Calculated properties

Formula & Theory & Remark & EO coefficient r63 [pm/V] & EO coefficient r41 [pm/V] \\
\hline
α-zinc chloride & r2SCAN and r2SCAN+rVV10 & signs depend on the cell's orientation & -3.15 & -2.26 \\